monoclinic HfO2 [P21/c], Sr on Hf's site next to Ta on Hf's site, charge 0, spin 1/2, about C1 symmetry, nucleus: O with 2 Hf at 2.03 to 2.09 Å, 1 O at 2.08 Å and 1 Sr at 2.37 Å, with the most spin / DD-PBE0 on HSE06 geometries / a_iso(¹⁷O): -51.7 MHz / anisotropic part b of the ¹⁷O hyperfine interaction (A∥ = a_iso + 2b): -88.5 MHz / C_Q(¹⁷O): -8.78 MHz / site spin magnetisation (Voronoi-cell integration): 0.541 electrons